gas-phase conversion of TiF4 to TiBrF3 via protonolysis by HBr with release of HF
functional: r2SCAN-D4//ωB97X-D3(BJ)
remark: the same calculation in ωB97M-V missed its lab check on transition metals' reaction enthalpies
Δ_rH(298 K): 30.2 kJ mol⁻¹

near-interfacial V_O defect with one H atom added, a-HfO2 on a-SiO2, 5.5 Å into the amorphous HfO2 from interface 1
functional: r2SCAN
remark: one site in one model; a lower structure may be missing; not checked against measurements
ΔE of the passivation reaction with H2 molecules as reference, E_F = midgap of a-HfO2 (ΔE < 0 exothermic): -0.71 eV

reaction Ir(hfac)(CO)2* → Ir(CO)2* + hfac* on Ir(211) precovered with 2.2 B per nm², 1.82 nm² cell, hfac: hexafluoroacetylacetonate
functional: harmonic transition-state theory on r2SCAN+rVV10//rev-vdW-DF2
remark: the same calculation in rev-vdW-DF2 missed its lab check on clean surfaces' barriers; DFT didn't follow the whole path; may be too fast, as any rise to the separated fragments isn't counted
log10 k_fwd (s⁻¹) at 200 °C: 5.0
log10 k_fwd (s⁻¹) at 300 °C: 6.4
log10 k_fwd (s⁻¹) at 400 °C: 7.4
base-10 logarithm of the reactive sticking coefficient at 300 °C: 0.0

hexagonal 2H-MoS2 (P63/mmc) with S sites 1.56% occupied by P (5.8×10²⁰ dopants/cm³), bulk layered crystal, periodic array of neutral dopants, at the undoped r2SCAN+rVV10 lattice, no spin-orbit coupling
functional: TASK on r2SCAN+rVV10 geometries
remark: not checked against measurements
distance of the Fermi level below the top of the valence band when as many holes are added to the undoped host's rigid bands: 0.335 eV
density of states at the Fermi energy for a rigid-band model of the pristine host with equal hole density: 2.8e+21 per eV per cm³

Zn4SeS3 (P-43m), Sb on Zn's site, an ordered alloy
functional: r2SCAN with HSE06 band edges
remark: such peaks were too low in GaN
E_em (radiative h⁺ capture, initial charge 0): 1.55 eV

amorphous indium gallium zinc oxide with an atomic ratio of In:Ga:Zn = 1:4:1, O atom (neighbours Ga at 1.87 Å (which has 4 O), Ga at 1.91 Å (6 O), In at 2.02 Å (4 O)), defect-free, quenched sample 6, 1 eV broadening, energy scale calibrated to ZnO's measured peak
functional: LAK with a full core hole on r2SCAN geometries
remark: not checked against measurements; a learned potential made the glass
O K-edge σ_abs at peak 1 of 4: 0.87 Mb
O K-edge XAS peak cross-section (peak 2 of 4): 0.75 Mb
O K-edge XAS peak height (absolute cross section, 3rd of 4 peaks): 0.61 Mb
O K-edge XAS peak cross-section (peak 4 of 4): 0.55 Mb

O vacancy holding one H in amorphous In-Ta oxide (In:Ta = 5:1), charge +1, with H bonded to In at 1.98 Å, Ta at 2.14 Å, In at 2.30 Å, and 2.66 Å from the nearest O
functional: r2SCAN
remark: a learned potential made the glass; this method's wavenumbers just missed their lab check
highest harmonic vibrational frequency of H: 1258 1/cm
QTAIM charge of H: -0.53 e

Mn at the coincidence interface of Ir(111) with N-terminated WC-type TaN(0001), one solute atom per 1.02 nm², matched at 16:13 surface cells, rotated by 13.9°, TaN strained by 2.7% and 2.7%
functional: RPBE
remark: the same calculation in r2SCAN missed its lab check; an idealized interface, with no sites tried inside the TaN; the fracture surfaces are metastable
change in Griffith work of interfacial separation per solute atom (Rice-Wang, negative if embrittling), solute on the iridium fracture surface: -0.82 eV

pseudomorphic Si0.5Ge0.5/Si(001), Ge atom (bonded to 2 Si at 2.40 to 2.41 Å and 2 Ge at 2.43 to 2.44 Å; 3.9 Å from the defect's centre; 4.9 Å into the Si0.5Ge0.5 from the interface) at a Si vacancy (charge -1; spin moment 1 μB; 2.1 Å into the Si0.5Ge0.5 from the interface) in a stack
functional: PBEsol ΔSCF on HSE06 geometries
remark: atoms' shifts narrowly missed their lab check; one small model of the interface
initial-state Ge 2p binding energy shift relative to the same atom in the defect-free structure: -0.24 eV
Ge 2p ΔBE, final-state part (with defect minus without, same atom): -0.05 eV

fluorinated α-Al2O3(0001) with 10.2×10¹⁴ F/cm², ligand transfer F* + AlCl2(CH3) → Cl* + AlFCl(CH3), which hands Cl to a top Al atom (originally bonded to 2 O and 2 F), 1.37 nm² cell
functional: transition-state theory on RPBE//r2SCAN+rVV10
remark: r2SCAN+rVV10 missed its lab check on barriers; a higher saddle may lie on the way; a lower path may exist; the starting site has a lower form
log10 k (k in s⁻¹) at 150 °C, starting from the adsorbed state: 4.3
log10 k (k in s⁻¹) at 250 °C, starting from the adsorbed state: 5.9
log10 k (k in s⁻¹) at 350 °C, starting from the adsorbed state: 7.0

reaction Ru(C6H6)* → Ru(cyclo[CCHCHCHCHCH])* + H* on Ru/Si-terminated CsCl-type RuSi(110) precovered with 14.4 Si per nm², 0.97 nm² cell
functional: harmonic transition-state theory on r2SCAN+rVV10//rev-vdW-DF2
remark: the same calculation in rev-vdW-DF2 missed its lab check on clean surfaces' barriers; the surface itself rearranges; the barrier may be too low, as DFT didn't follow the whole path
log10 k_fwd (s⁻¹) at 200 °C: -4.1
log10 k_fwd (s⁻¹) at 300 °C: -1.0
log10 k_fwd (s⁻¹) at 400 °C: 1.2
log10 of the reverse rate constant in s⁻¹ at 300 °C, per site at unit coverages: 0.8

fluorine interstitial in the subsurface region of ZrSi2(021) (Si-terminated), axes c < a < b, the most weakly bound atom of an adsorbed layer of 4.9 F atoms/nm² (3 per cell), with the others left on the surface, most stable site 2.58 to 5.16 Å deep
functional: rev-vdW-DF2
perpendicular height of fluorine measured from the outermost atoms of the clean surface: -4.03 angstrom
nearest F–Si separation: 1.77 angstrom
nearest F–Zr separation: 2.19 angstrom
d(F–F) to the nearest other atom of the adlayer: 4.82 angstrom
AIM atomic charge q_F: -0.94 e

Ru(0001) with a (2×2) O adlayer at quarter-monolayer coverage in hcp hollows, band of the antisymmetric C-H stretch of CH3 bonded to C (mixed with the antisymmetric C-H stretch of CH2 bonded to C and Zn; the lower in wavenumber of 2 such; 3 modes per cell) at the reacting site after the step ZnEt2 → ZnEt* + Et*, 1.0 nm² cell
functional: PBEsol
remark: not checked against measurements; the product may have lower forms
IR intensity per cell from the dynamic dipole normal to the surface: 9.2 km/mol

4H-silicon carbide, F_C-Sc_Si, 4H polytype, charge +1, spin 1/2, on the hexagonal site of C and the quasi-cubic site of Si, about Cs symmetry, nucleus: Si with 4 C at 1.87 to 1.90 Å, 2.89 Å from the atom with the most spin
functional: r2SCAN on HSE06 geometries
spin density integrated over the atom's Voronoi cell: 0.028 electrons

pristine (111) facet of Au, ordered monolayer of the alcohol C12H26O (R-OH → RO* + ½ H2, R = dodecyl), 3.92 molecules per nm², 2 per cell
functional: rev-vdW-DF2
remark: without the herringbone reconstruction
N_gauche in the tails: 0 per cell
number of adsorbate–surface bonds averaged over the molecules: 2 per molecule
mean d(O_mol–Au_surf): 2.29 angstrom

a shorted capacitor of polar (Pca21) ZrO2 (001) between Mo(110) electrodes, 8 cation planes thick, bcc Mo strained to fit the film, abrupt single-domain model, polarization counted from cubic fluorite, with 1/2 N added for each outermost cation at its top interface
functional: PBEsol on r2SCAN+rVV10 geometries
remark: not checked against measurements; such voltages were far off in lab checks, mostly with the wrong sign
internal bias voltage at zero displacement field (top minus bottom electron barrier height): -0.21 V

α-cristobalite SiO2(101) with 4.9 single silanols per nm², reaction O-AlMe2* + H2O2 → O-AlMe(OOH)* + CH4 (co-reactant's ligand exchange; following O-H* + AlMe3 → O-AlMe2* + CH4; the grafted Al is bonded to one O and one OH of the surface), 1.63 nm² cell
functional: HSE06-D3(BJ)//r2SCAN+rVV10 with a CCSD(T) cluster correction
remark: not checked against measurements
E_ads before reaction (negative = bound): -0.78 eV
final-state energy with the by-product desorbed, referenced to the isolated reactants: -1.30 eV
reaction energy ΔE from non-interacting reactants to adsorbed products, desorption not included: -1.08 eV

gaseous Pt(SiF2CH3)(MeCp)(CH3)2
functional: ωB97X-D3(BJ)
total dipole moment: 4.10 D

single Rh adatom at a triangular-microfacet step edge (B step) on the (111) face of Pt
functional: transition-state theory on RPBE with PBEsol's prefactor
remark: the same calculation in r2SCAN+rVV10 missed its lab check on barriers; functionals disagree on its spin
k_hop,down per path (T = 25 °C): 110 s⁻¹
k_hop,down per path (T = 100 °C): 14000 s⁻¹
k_hop,down per path (T = 250 °C): 3.3e+06 s⁻¹
k_hop,down per path (T = 400 °C): 6.9e+07 s⁻¹

splitting of surface-bound SiCl4 into adsorbed SiCl3 and one chlorine adatom on the silicon-terminated (10-12) face of NbSi2 precovered with 5.2 iodine atoms per square nanometer, 1.53 nm² cell
functional: RPBE//rev-vdW-DF2
remark: the surface itself rearranges; the reactant is unbound in this method, so this means little
activation energy (E_a) relative to the adsorbed reactant state: 2.07 eV

InGaAs2, indium recoil atom, CuAu-ordered zinc blende structure, bonded to 4 As, 144-atom cell at 0 K, kicked along [0.59 -0.24 1], 47° from pointing at a bonded neighbour, on a line that passes 1.1 Å from the As atom 4.7 Å ahead
functional: r2SCAN molecular dynamics
peak kinetic energy of the most energetic secondary recoil for a primary recoil of 6.91 eV: 2.2 eV
peak kinetic energy of the most energetic secondary recoil for a primary recoil of 8.29 eV: 1.8 eV
peak kinetic energy of the most energetic secondary recoil for a primary recoil of 9.95 eV: 1.4 eV
peak kinetic energy of the most energetic secondary recoil for a primary recoil of 11.9 eV: 1.4 eV
peak kinetic energy of the most energetic secondary recoil for a primary recoil of 13.1 eV: 1.6 eV
peak kinetic energy of the most energetic secondary recoil for a primary recoil of 14.3 eV: 2.1 eV

a shorted capacitor of polar (Pca21) Hf0.5Zr0.5O2 (001) between Cr(110) electrodes, 8 cation planes thick, ordered alloy, bcc Cr strained to fit the film, abrupt single-domain model, polarization counted from cubic fluorite
functional: r2SCAN+rVV10
remark: not checked against measurements; the electrode is strained by up to 5.4%
normalized out-of-plane polarization P/P_bulk in the middle of the film: 104 %

Zn/Hf co-substituted AlN in the layered hexagonal phase, kept flat, with cation-site fractions of 8.33% and 8.33%, respectively, clamped to the wurtzite phase's (0001) plane at -1% biaxial strain, one quasi-random Al40Zn4Hf4N48 cell
functional: HSE06 on r2SCAN+rVV10 geometries
remark: not checked against measurements
ΔE relative to the wurtzite film: 428.9 meV per formula unit

Si(110):H (1 H per top Si), etch step (*Si)(*SiH)Si(OH)2 + H2O(g) → (*Si)Si(OH)3 + *SiH2 (H2O breaking the Si-Si chain bond; once the site has reacted with 1 H2O), 1.25 nm² cell
functional: r2SCAN+rVV10
equilibrium length of the product's new Si-O bond: 1.64 angstrom
equilibrium length of the product's new Si-H bond: 1.48 angstrom